DFT results

GGA-PBEsol gives tetragonal Cs2RhF4Cl2 (space group I4/mmm) (remark: without LO-TO splitting) a highest phonon wavenumber at q = 0 (without LO–TO splitting) of 573 cm⁻¹. GGA-PBEsol predicts that a neutral Cu interstitial in SrZn2F6 (space group C2/m) (36-atom cell) has a calculated max. energy gap near E_F of 1.632 eV and a calculated gap between the highest occupied and lowest unoccupied levels of 0.000 eV. HSE gives the (100) face of tetragonal FeCoPt4Ni2 (space group I4/mmm) (3.8 Å film) a DOS within ~0.2 eV of E_F of 0.344 states/eV per atom, a spin polarization near the Fermi level of -32.36 % and a maximum local spin moment of 3.658 Bohr magnetons. optB88-vdW predicts that trigonal Zr2Pt3S5Se5 (space group P3m1) has a calculated gap between the highest occupied and lowest unoccupied levels of 0.145 eV. SevenNet-0 (machine-learned potential) gives orthorhombic BaPtNiAl5 (space group Imm2) (remark: without LO-TO splitting) a highest phonon wavenumber at q = 0 (without LO–TO splitting) of 412 cm⁻¹. DFT-LDA predicts that a neutral H interstitial in antifluorite Li2S (space group Fm-3m) (48-atom cell) has a net μ_spin per cell of 1 Bohr magnetons and a maximum local spin moment of 0.173 Bohr magnetons. r2SCAN+SOC predicts that a neutral Ta-on-W antisite (site 1 of 2) in TaNb3W2C3 (space group P3m1) (36-atom cell, from the pure elements) has an E_form of -1.00 eV. r²SCAN gives Mn substituting for Fe in Fe4Co5 (space group I4/mmm) (1 in 12) a DOS within ~0.4 eV of E_F of 0.549 states/eV per atom, a spin polarization near the Fermi level of -51.21 %, a net μ_spin per cell of 63.15 Bohr magnetons and a maximum local spin moment of 3.425 Bohr magnetons. GGA-PBEsol predicts that Cd4S2SeTe (space group Amm2) (remark: doubtful: the gap is so narrow that the bands may be inverted) has a conduction-band effective mass of 0.06 m_0. HSE03 predicts that the (100) face of monoclinic OsSbTe (space group P21/c) (12.1 Å film) has a calculated minimum vertical band gap of 0.521 eV. r²SCAN predicts that a V_C⁰ center in rhombohedral CsCO3 (space group R-3c) (40-atom cell) (remark: doubtful) has a net μ_spin per cell of 6 Bohr magnetons. r2SCAN+D3(BJ)-ATM gives an I_Se center (site 2 of 4) in trigonal In5Ga3Te4Se4 (space group P3m1) (1 in 12) (remark: doubtful: it includes the strain energy of another functional's geometry) an energy of substitution of 0.85 eV.